Calculated properties

## SrHg<sub>2</sub>Ga<sub>2</sub> (I4/mmm)
HSE06 results
lowest optical phonon at the zone centre (negative if imaginary): 25.37 cm⁻¹